DFT results

| formula | symmetry | theory | v_L [km s⁻¹] | transverse elastic wave velocity [km s⁻¹] | θ_D [K] |
|---|---|---|---|---|---|
| PdGa | P2₁3 | revPBE+D3 | 4.91 | 2.50 | 343 |